CrZnKCl$_6$ (P-31c, trigonal) / r²SCAN+U+rVV10 / atomic volume: 25.5 Å^3/atom
SrPt4In (F-43m) / DFT-r2SCAN / shear modulus: 45.9 GPa / tensile modulus: 125 GPa / Poisson ratio: 0.36 / mass density: 14.4 g/cm³ / bulk modulus (K): 147 GPa / universal anisotropy: 0.13
AlAg$_4$Mg (Amm2, orthorhombic) / DFT-r2SCAN / interband ε$_2$ at 3 eV: 6.8 / interband ε$_2$ at 5 eV: 3.4
Sn$_9$In$_2$Ba$_3$ (Immm, orthorhombic) / DFT-r2SCAN / formation energy per atom: -0.37 eV atom⁻¹
NpLiCl$_5$ (C2/c, monoclinic) / r²SCAN+rVV10 / magnetic moment per atom: 0.43 μB per atom
Y$_8$Te$_4$SeS$_3$ (R-3m, rhombohedral) / r²SCAN+rVV10 / lightness (L*): 71 / a*: 1 / b* coordinate in CIELAB colour space: 18 / chroma C*: 18
Tl$_3$LiK$_2$I$_6$ (C2/m, monoclinic) / r²SCAN+rVV10 / atomic volume: 39.6 Å^3/atom
U$_3$CaBa$_4$O$_{12}$ (C2/m, monoclinic) / r²SCAN+U shifted to the HSE06 gap / zero-frequency electronic refractive index: 2.03 / electronic contribution to the dielectric constant: 4.14 / n(589 nm): 2.11 / Δn(λ → ∞): 0.054 / refractive-index anisotropy at 589 nm: 0.054 / photon energy at which the direct absorption coefficient reaches 1 μm⁻¹: 1.81 eV
thallium(I) perchlorate (TlClO$_4$) (Pnma, orthorhombic) / DFT-r2SCAN / energy separation between the two highest valence bands: 0.02 eV
IrRh$_5$Hf$_4$ (C2/m, monoclinic) / DFT-r2SCAN / shear modulus: 78.7 GPa / tensile modulus: 210 GPa / Poisson ratio: 0.34 / mass density: 14.4 g/cm³ / bulk modulus (K): 212 GPa / universal anisotropy: 0.24
Pd$_8$Ba$_2$P (Amm2, orthorhombic) / DFT-r2SCAN / Ba 5d partial density of states at the Fermi level per eV per Ba atom: 0.16 / Pd 4d partial density of states at the Fermi level per eV per Pd atom: 0.42 / P 3p partial density of states at the Fermi level per eV per P atom: 0.38
strontium iron tungstate (Sr$_2$FeWO$_6$) (P-1, triclinic) / DFT-HSE06 / theoretical band gap: 2.01 eV
GaPtSb (F-43m, cubic) / DFT-r2SCAN / density of states at the Fermi energy including spin-orbit interaction: 0.30 per eV per atom
Ag$_2$TmGdO$_4$ (P-3m1, trigonal) / DFT-r2SCAN / energy offset ΔE to the next same-spin valence band: 0.00 eV
RhNi$_6$Fe (P-6m2, hexagonal) / DFT-r2SCAN / atomic volume: 11.2 Å^3/atom
Sn$_3$Au$_3$Ca (P2$_1$/m, monoclinic) / DFT-r2SCAN / Ca 3d partial density of states at the Fermi level per eV per Ca atom: 0.26 / Au 5d partial density of states at the Fermi level per eV per Au atom: 0.059 / Sn 5s partial density of states at the Fermi level per eV per Sn atom: 0.077 / Sn 5p partial density of states at the Fermi level per eV per Sn atom: 0.46